Calculations on LaCoC2 in No. 9 with r2SCAN yield a B/G ratio of 2.09, a vl of 6.15 km/s, a transverse speed of sound of 3.32 km/s, an average sound speed v_avg of 3.71 km/s, a θ_Debye of 463 K and a minimal lattice thermal conductivity (k_min) of 1.3 W/(m K).

With r2SCAN+U, we obtain for BaSr2VF8 in No. 10 a B/G ratio of 2.35, a vl of 4.95 km/s, a transverse speed of sound of 2.58 km/s, an average sound speed v_avg of 2.88 km/s, a θ_Debye of 341 K and a minimal lattice thermal conductivity (k_min) of 0.89 W/(m K).

Calculations on Fe2Ni2PdPt2 in No. 12 with r2SCAN (remark: metallic, and in good metals electrons carry most of the heat) yield a B/G ratio of 3.16, a vl of 4.75 km/s, a transverse speed of sound of 2.24 km/s, an average sound speed v_avg of 2.52 km/s, a θ_Debye of 318 K and a minimal lattice thermal conductivity (k_min) of 0.92 W/(m K).

With r2SCAN+U, we obtain for Mn2Ta2O7 in C2/m a B/G ratio of 3.34, a vl of 4.88 km/s, a transverse speed of sound of 2.26 km/s, an average sound speed v_avg of 2.54 km/s, a θ_Debye of 312 K and a minimal lattice thermal conductivity (k_min) of 0.89 W/(m K).